First-principles data

When Al3NPAs (space group No. 156) ((0001) biaxial strain, ε = +2%) is calculated with MACE-MPA-0 (machine-learned potential), the lowest zone-center optical phonon frequency (negative if imaginary) is 85.68 cm⁻¹.
When Al4SbPAs2 (space group No. 6) (+1.5% axial strain in the [001] direction) is calculated with PBEsol, the lowest zone-center optical phonon frequency (negative if imaginary) is 52.77 cm⁻¹.